DFT results

r2SCAN molecular dynamics run on non-crystalline InGaZnO4 with OH, rearranged, then with added HF at an areal density of 5.2 nm⁻², recoil ejection of Zn(OH2) from the surface, E_recoil = 14.45 eV applied to Zn(OH2) as a whole along the outward surface normal, 2 Zn-O and 2 Zn-F surface bonds, Zn 2.09 Å below the topmost atom, 1.16 nm² cell, 0 K, single trajectory, desorbing fragment = kicked atoms and any ligands dragged along, minus those lost (remark: may be off, as the trajectory didn't conserve energy well; a learned potential made the glass) finished: kinetic energy of the departing fragment along the normal (at 8.8 fs) = 13.95 eV, kinetic energy of the departing fragment along the normal (at 17.8 fs) = 12.58 eV, kinetic energy of the departing fragment along the normal (at 28.3 fs) = 10.35 eV, kinetic energy of the departing fragment along the normal (at 38.8 fs) = 7.89 eV, kinetic energy of the departing fragment along the normal (at 52.3 fs) = 5.09 eV, kinetic energy of the departing fragment along the normal (at 68.8 fs) = 2.66 eV
r2SCAN molecular dynamics run on fluorinated monoclinic HfO2(-111), with 18.3 F per nm², recoil ejection of HfF from the surface, kick along the outward normal to the group HfF as a whole, which has 3 Hf-O and 4 Hf-F bonds to the surface and whose Hf lies 1.78 Å below the highest atom, 1.31 nm² cell at 0 K, one trajectory after a recoil of 13.84 eV, the departing fragment being the kicked atoms with any ligands that hung on them, less any that have broken away finished: kinetic energy of the departing fragment along the normal (at 139.85 fs) = 3.14 eV, kinetic energy of the departing fragment along the normal (at 166.85 fs) = 3.04 eV, kinetic energy of the departing fragment along the normal (at 196.85 fs) = 3.00 eV, kinetic energy of the departing fragment along the normal (at 229.85 fs) = 2.47 eV